We ran r2SCAN+U on MnSi2B2O8 in P-3 and found that its net magnetization is 0.00 μB per atom.
We ran DFT-r2SCAN on Co₂InNaS₄ in No. 164 and found that its max. atomic moment is 2.28 μ_B, its saturation magnetisation μ_0M_s is 0.00 T and its energy gain of the FM state over the most stable alternative spin configuration is -114 meV per magnetic atom.